Computed values

When a single Ru adatom on Ru(0001) with the in-plane lattice compressed by 3% in both directions is calculated with transition-state theory on r²SCAN+rVV10 (remark: not checked against measurements; functionals disagree on its spin), the rate per path of hopping in the easiest direction (25 °C) is 1.2e+07 s⁻¹, the rate per path of hopping in the easiest direction (100 °C) is 1.4e+08 s⁻¹, the rate per path of hopping in the easiest direction (250 °C) is 2.2e+09 s⁻¹ and the rate per path of hopping in the easiest direction (400 °C) is 1.1e+10 s⁻¹. When a single Mo adatom on Cu(100) with a quarter monolayer of N is calculated with transition-state theory on PBEsol (remark: not checked against measurements; the adatom is metastable, as it's lower once it enters or rearranges the surface; the added element's arrangement is assumed; the prefactor is assumed, and may be tenfold off), the rate per path of hopping in the easiest direction (25 °C) is 1.8e-11 s⁻¹, the rate per path of hopping in the easiest direction (100 °C) is 1.2e-06 s⁻¹, the rate per path of hopping in the easiest direction (250 °C) is 0.41 s⁻¹ and the rate per path of hopping in the easiest direction (400 °C) is 520 s⁻¹.